First-principles data

| Crystal | System | Theory | Remark | Quadrupole coupling C_Q of ²H [MHz] | Field-gradient asymmetry η |
|---|---|---|---|---|---|
| amorphous InGaZnO_x (In/Ga/Zn molar ratio 2/1/2) | H atom (neighbours In at 1.89 Å (which has 4 O), In at 1.96 Å (5 O); nearest O at 2.51 and 2.66 Å) at an O vacancy holding two H (charge 0; as two H on metals; the missing O was bonded to 3 In and 1 Zn; nearest metals In at 2.0 Å, Zn at 2.1 Å, In at 2.2 Å, In at 2.3 Å and Zn at 3.6 Å) | DFT (r2SCAN) | such values missed their lab check, which had only other elements; a learned potential made the glass | 0.050 | 0.38 |
| amorphous InGaZnO_x (In/Ga/Zn molar ratio 3/2/1) | H atom (neighbours Ga at 1.73 Å (which has 5 O), Ga at 1.92 Å (4 O); nearest O at 2.37 and 2.50 Å) at interstitial H (charge -1; as H on metal; nearest metals Ga at 1.7 Å, Ga at 1.9 Å, Ga at 2.8 Å, Ga at 2.9 Å and In at 3.3 Å) | LAK on r²SCAN geometries | such values missed their lab check, which had only other elements; a learned potential made the glass; usually not the lowest form at this charge | 0.065 | 0.06 |
| amorphous In-Zn oxide (In:Zn = 5:1) | H atom (neighbours In at 1.87 Å (which has 5 O), In at 1.94 Å (5 O), In at 2.33 Å (5 O); nearest O at 2.37 and 2.40 Å) at interstitial H (charge -1; as H on metal; nearest metals In at 1.9 Å, In at 1.9 Å, In at 2.3 Å, In at 3.0 Å and Zn at 3.6 Å) | HSE06 on r²SCAN geometries | such values missed their lab check, which had only other elements; a learned potential made the glass; usually not the lowest form at this charge | -0.040 | 0.75 |
| amorphous InGaZnO_x (In/Ga/Zn molar ratio 2/1/3) | H atom (neighbours In at 1.96 Å (which has 5 O), In at 1.96 Å (5 O); nearest O at 2.60 and 2.63 Å) at an O vacancy holding two H (charge 0; as two H on metals; the missing O was bonded to 3 In and 1 Zn; nearest metals In at 2.0 Å, In at 2.1 Å, Zn at 2.5 Å, In at 2.6 Å and Zn at 3.2 Å) | DFT (r2SCAN) | such values missed their lab check, which had only other elements; a learned potential made the glass | 0.056 | 0.04 |
| amorphous InGaZnO_x (In/Ga/Zn molar ratio 2/3/1) | H atom (neighbours Zn at 1.65 Å (which has 4 O), Ga at 1.69 Å (4 O); nearest O at 2.35 and 2.46 Å) at interstitial H (charge -1; as H on metal; nearest metals Zn at 1.6 Å, Ga at 1.7 Å, Ga at 3.2 Å, Ga at 3.5 Å and Zn at 3.6 Å) | LAK on r²SCAN geometries | such values missed their lab check, which had only other elements; a learned potential made the glass; usually not the lowest form at this charge | 0.091 | 0.14 |
| amorphous Ga-Zn mixed oxide with a molar Ga-to-Zn ratio of 2:1 | H atom (of a hydroxyl; nearest O at 0.969 and 2.46 Å; its O has Ga at 1.87 Å (which has 4 O), Ga at 1.96 Å (3 O)) at an O vacancy holding two H (charge +2; as one H on metal and a hydroxyl; the missing O was bonded to 2 Ga and 1 Zn; nearest metals Ga at 1.8 Å, Ga at 1.9 Å, Zn at 3.2 Å, Ga at 3.4 Å and Ga at 3.5 Å) | LAK on r²SCAN geometries | such values missed their lab check, which had only other elements; a learned potential made the glass | 0.288 | 0.07 |
| low-density a-InGaZnO<sub>4</sub> model with ρ = 5.24 g·cm⁻³ | H atom (neighbours Ga at 1.64 Å (which has 4 O), Zn at 1.82 Å (3 O); nearest O at 2.73 and 2.80 Å) at an O vacancy holding two H (charge 0; as two H on metals; the missing O was bonded to 1 In, 1 Ga and 1 Zn; nearest metals Ga at 1.7 Å, Zn at 2.0 Å, In at 2.6 Å, Zn at 3.0 Å and In at 3.6 Å) | HSE06 on r²SCAN geometries | such values missed their lab check, which had only other elements; a learned potential made the glass; includes a lasting rearrangement of the glass | 0.072 | 0.25 |
| amorphous Ga-Zn oxide (Ga:Zn = 1:1) | H atom (neighbours Ga at 1.66 Å (which has 3 O), Ga at 1.92 Å (4 O), Zn at 2.21 Å (4 O); nearest O at 2.39 and 2.45 Å) at an O vacancy holding one H (charge +1; as H on metal; the missing O was bonded to 2 Ga and 1 Zn; nearest metals Ga at 1.8 Å, Ga at 1.9 Å, Zn at 2.6 Å, Zn at 2.9 Å and Ga at 3.3 Å) | DFT (r2SCAN) | such values missed their lab check, which had only other elements; a learned potential made the glass | 0.076 | 0.14 |
| amorphous In-Zn mixed oxide with a molar In-to-Zn ratio of 1:3 | H atom (neighbours In at 1.82 Å (which has 4 O), Zn at 1.93 Å (3 O), Zn at 2.22 Å (4 O); nearest O at 2.58 and 2.73 Å) at an O vacancy holding two H (charge 0; as two H on metals; the missing O was bonded to 1 In and 3 Zn; nearest metals In at 2.0 Å, Zn at 2.1 Å, Zn at 2.1 Å, Zn at 2.3 Å and In at 3.3 Å) | DFT (r2SCAN) | such values missed their lab check, which had only other elements; a learned potential made the glass | 0.046 | 0.52 |
| amorphous InGaZnO_x (In/Ga/Zn molar ratio 3/1/1) | H atom (neighbours Ga at 1.63 Å (which has 3 O), In at 1.94 Å (3 O); nearest O at 2.64 and 2.77 Å) at an O vacancy holding two H (charge 0; as two H on metals; the missing O was bonded to 2 In and 1 Ga; nearest metals In at 1.8 Å, Ga at 2.0 Å, In at 2.9 Å, Zn at 3.1 Å and In at 3.3 Å) | LAK on r²SCAN geometries | such values missed their lab check, which had only other elements; a learned potential made the glass; includes a lasting rearrangement of the glass | 0.080 | 0.20 |
| amorphous InGaZnO_x (In/Ga/Zn molar ratio 4/1/1) | H atom (of a hydroxyl; nearest O at 0.967 and 2.47 Å; its O has In at 2.20 Å (which has 6 O), In at 2.21 Å (6 O), In at 2.38 Å (5 O)) at interstitial H (charge +1; as a hydroxyl; nearest metals In at 2.6 Å, In at 2.7 Å, In at 2.7 Å, In at 3.0 Å and In at 3.1 Å) | HSE06 on r²SCAN geometries | such values missed their lab check, which had only other elements; a learned potential made the glass | 0.301 | 0.03 |
| amorphous In-Zn mixed oxide with a molar In-to-Zn ratio of 1:2 | H atom (of a hydroxyl; nearest O at 0.968 and 2.46 Å; its O has In at 2.10 Å (which has 6 O), Zn at 2.11 Å (4 O), Zn at 2.43 Å (5 O)) at interstitial H (charge +1; as a hydroxyl; nearest metals Zn at 2.5 Å, In at 2.6 Å, Zn at 2.6 Å, Zn at 2.6 Å and In at 3.0 Å) | DFT (r2SCAN) | such values missed their lab check, which had only other elements; a learned potential made the glass; includes a lasting rearrangement of the glass | 0.298 | 0.04 |